Calculated properties

TiPo [P6_3/mmc], (11-20) surface, 3.7 Å thick film
functional: r²SCAN+D3(BJ)+SOC
work function: 3.73 eV